Simulation summary

According to r²SCAN, ScRe$_{2}$ (P6$_{3}$/mmc, No. 194) has a phonon energy below which half of the resistivity at 77 K lies of 16 meV.
According to r²SCAN, SrCu$_{2}$Si$_{2}$ (I4/mmm, No. 139) has a phonon energy below which half of the resistivity at 77 K lies of 12 meV.